amorphous multicomponent oxide with In, Ga and Zn cations in a mole ratio of 3:1:2, In atom (neighbours O at 2.05, 2.06, 2.13, 2.17 and 2.20 Å; nearest metal In at 3.38 Å; 5.12 Å from the defect) at an O vacancy with one H 2.7 Å away (charge 0; as H on metal; the missing O was bonded to 1 In, 1 Ga and 2 Zn; the metals nearest to the vacant site are Ga at 1.7 Å, In at 2.0 Å, Zn at 2.8 Å, Zn at 3.0 Å and Zn at 3.0 Å) / HSE06 on r²SCAN geometries (remark: a learned potential made the glass; it may ionize in a larger cell; this form is never the stable one in HSE06) / net s spin on the atom (in its PAW sphere) 0.003 electrons / net p spin on the atom (in its PAW sphere) 0.002 electrons / net d spin on the atom (in its PAW sphere) 0.001 electrons
rhombohedral TiBaO3, Ru_Ti / r²SCAN with HSE06 band edges / zero phonon line (hole capture at charge 0) 2.20 eV / relaxation energy (hole capture at charge 0) 0.84 eV / mean phonon energy (hole capture at charge 0) 70 meV / lower bound on the Huang Rhys factor (hole capture at charge 0) 11.9 / classical barrier to nonradiative capture (hole capture at charge 0) 0.56 eV / emission width at 300 K (hole capture at charge 0) 0.61 eV
phosphorus diffusion from below toward the Mo(111) surface, 1.9 P atoms/nm², from its most stable site 2.15 to 4.3 Å deep to that on the surface / rev-vdW-DF2 (remark: not checked against measurements; run without spin, though it may be magnetic; metastable, as a structure with a displaced host atom lies over 1 eV lower; the saddle leads to a state with a displaced host atom; not the effective barrier, as the route passes a lower minimum that would trap the atom) / energy of the saddle point relative to the starting site (without zero-point energy) 0.11 eV
cubic Y2O3, N_O-Si_Y, charge +3, spin 1/2, on the Y site with 6 O at a mean 2.28 Å, about C1 symmetry, nucleus: Y with 6 O at 2.18 to 2.47 Å, 3.37 Å from the atom with the most spin / HSE06 (remark: the isotropic part lacks core polarization) / principal ⁸⁹Y hyperfine value (smallest in size) -5.03 MHz / principal ⁸⁹Y hyperfine value (middle in size) -5.09 MHz / principal ⁸⁹Y hyperfine value (largest in size) -7.63 MHz
RuSi [Pm-3m], suspended (110)-oriented film, 1.44 nm in thickness,, 7 atomic layers / PBEsol on rescaled r²SCAN geometries / density of states at the Fermi level 0.273 states/(eV atom)
the aqueous cleavage of the Ti-O bond of TiF3-OSi(OH)3 (a cluster model of a silicate of Ti) by HF with H3O⁺, 3 further explicit waters, etchant at 1 mol/L, its parts already together, a path on which the metal first binds the new group / r²SCAN-D4/SMD//B3LYP-D4 (remark: this method missed its lab check; includes the metal's uptake of water; the metal may hold too few waters; forms with a further bridge, which can be much lower, were left out) / Gibbs energy of the product complex relative to the separated reactants (25 °C) -34.5 kJ/mol
ZrO2 in the polar orthorhombic phase (space group Pca2_1, No. 29) with uncompensated V_O on 1.56% of O sites, (111) film at 0% biaxial strain, Zr32O63 cell, uniform polarization reversal with oxygen crossing the cation planes, through Pbcm / PBEsol (remark: the same calculation in r2SCAN+rVV10 missed its lab check; real films switch at far lower fields) / intrinsic coercive field from the path's steepest slope (forward) 13.9 MV/cm / intrinsic coercive field from the path's steepest slope (backward) 14.0 MV/cm
Mo2C [Pbcn], interstitial O, under 1 bar of O2, if no compound forms / r²SCAN+rVV10 on rescaled r²SCAN geometries (remark: not checked against measurements; the lowest interstitial has a host atom off its site, which may take a high barrier to reach; in the undisturbed crystal it would dissolve less, bind to vacancies more strongly and perhaps move faster; beyond the dilute limit, so only a formal value) / log10 of the solubility in O atoms per host atom (100 °C) 1.9 / log10 of the solubility in O atoms per host atom (400 °C) -1.1
monoclinic HfO2 with a fluorinated (001) face carrying bridging fluorine at an areal density of 7.6 nm⁻², C atom (bonded to 2 O and C) of intact adsorbed acetic acid, coverage 0.95 per nm² / PBEsol ΔSCF on r²SCAN+rVV10 geometries (remark: not checked against measurements; one of several forms of this termination; the surface is metastable, as it has a lower form; less sure, as electrons probably drifted into a level that the hole pulls down) / core-level C 1s binding-energy shift (relative to C bonded to 2 O and C in gaseous AcOH) -0.10 eV
alpha-cristobalite SiO2 (101) surface carrying 4.9 × 10¹⁴ single silanols/cm², band of the C-C stretch of CH2 bonded to two C (mixed with the skeletal bend at CH2 bonded to two C; C-C stretch of CH2 bonded to C and N; one mode per cell) at the reacting site after the step O-H* + SiMe3(NC4H8) → O-SiMe2(NC4H8)* + CH4, 1.6 nm² cell / r²SCAN+rVV10 (remark: such values missed their lab check in r2SCAN+rVV10; the product may have lower forms) / harmonic wavenumber 909 cm-1
an extra Mo atom in amorphous TeO2, charge +3, mean over cells / r2SCAN (remark: a learned potential made the glass) / Bader charge of Mo (at the start of migration) 2.44 e / net spin moment (at the start of migration) 1 μB / distance from Mo to its nearest atom (at the start of migration) 1.72 Å / strain energy of the glass (at the start of migration) 9.39 eV
Ga-Zn-O in the amorphous phase (Ga:Zn at. ratio 1:1), 36 Zn atoms, defect-free, quenched sample 5 / r2SCAN (remark: not checked against measurements; a learned potential made the glass) / standard deviation over atoms of the initial-state Zn 1s shift 0.29 eV / lowest initial-state Zn 1s binding-energy shift (relative to their mean) -0.51 eV / highest initial-state Zn 1s binding-energy shift (relative to their mean) 0.76 eV